Within MACE-MPA-0 (machine-learned potential), ZrHf₃O₈ [Cmmm, no. 65] is found to have a shear modulus (Hill average) of 98.80 GPa, a Young's modulus (Hill average) of 255.6 GPa, a Poisson's ratio (Hill average) of 0.293, a longitudinal speed of sound in a polycrystal of 6.456 km/s, a transverse speed of sound in a polycrystal of 3.492 km/s and an elastic Debye temperature of 494.8 K.
A two-dimensional crystal of GeSSe (in-plane strain: +2%, biaxial) was studied in PBEsol, where its lowest optical phonon at the zone centre (negative if imaginary) equals 132.3 cm⁻¹.